Computed values

* Pd₆P₅S₇ in P1: r2SCAN density 4.90 g/cc, crystal binding energy relative to isolated atoms 3.91 eV/atom
* K₂BiPaO₆ in P23: r2SCAN density 5.63 g/cc, energy relative to competing phases 80 meV atom⁻¹, crystal binding energy relative to isolated atoms 4.99 eV/atom
* Sr₂Zr₃N₅ in P2₁/m: r2SCAN density 6.11 g/cc, energy relative to competing phases 28 meV atom⁻¹, crystal binding energy relative to isolated atoms 6.08 eV/atom, DOS at the Fermi level 0.17 per eV per atom
* Zr₃B₄C in R3̄m: r2SCAN density 6.21 g/cc, energy relative to competing phases 29 meV atom⁻¹, crystal binding energy relative to isolated atoms 7.20 eV/atom, DOS at the Fermi level 0.10 per eV per atom
* Mg₁₅TiV₄O₂₀ in P1̄: r2SCAN+U density 4.07 g/cc, energy relative to competing phases 35 meV atom⁻¹
* Cs2Ag2TiTe4 in P42/mcm: r2SCAN+rVV10 density 5.46 g/cc, crystal binding energy relative to isolated atoms 3.40 eV/atom
* Na9Ti3AlAs8 in P1: r2SCAN+rVV10 density 3.18 g/cc, energy relative to competing phases 56 meV atom⁻¹, crystal binding energy relative to isolated atoms 3.22 eV/atom
* YMg₂Au in Cmcm: r2SCAN density 6.10 g/cc, energy relative to competing phases 13 meV atom⁻¹, crystal binding energy relative to isolated atoms 3.29 eV/atom, DOS at the Fermi level 0.58 per eV per atom